Calculated properties

HSE06 on r2SCAN geometries predicts that an O atom (bonded to 1 In, 1 Ga and 1 Zn; 2.97 Å from the defect) at an O vacancy holding one H (charge +1; as H on metal; the missing O was bonded to 2 Ga and 1 Zn; nearest metals Ga at 1.7 Å, Zn at 1.8 Å, Ga at 2.8 Å, Zn at 3.4 Å and Ga at 3.7 Å) in amorphous InGaZnO$_{4}$ with a low mass density of 5.24 g cm⁻³ (remark: such values missed their lab check; a learned potential made the glass; the structure isn't a minimum in HSE06; includes a lasting rearrangement of the glass) has a ¹⁷O NMR quadrupolar coupling parameter C_Q of 6.52 MHz.